DFT results

rubidium lead iridium hydride (RbPbIrH6) (F-43m, #216)
functional: HSE06
remark: without LO-TO splitting
highest zone-center phonon: 2028 cm-1